Q: What does r2SCAN meta-GGA give for interstitial C at the Σ3 (111)[11̄0] symmetric tilt grain boundary in RuAl with the CsCl structure (one solute atom per 0.62 nm²) (remark: not checked against measurements)?
A: The segregation energy from an interstitial site in bulk RuAl (negative if bound) (most stable site) is 0.41 eV.